Calculations on Hg3Sn2Se2Te3 (space group R3m) with PBEsol yield a ρ_calc of 8.575 g/cm³, an average nearest-neighbour interatomic distance of 2.938 Å, a lattice parameter a of 4.244 Å, a c lattice constant of 51.40 Å and an average nearest-neighbor distance at the 6-coordinate Hg site of 2.962 Å.
Calculations on In2Ga4AsP3BiSb (space group C2) with r²SCAN yield a ρ_calc of 5.450 g/cm³, an average nearest-neighbour interatomic distance of 2.487 Å, a lattice parameter a of 5.863 Å, a b of 17.85 Å, a c lattice constant of 5.866 Å and an interaxial angle β in the conventional cell of 90.58 degrees.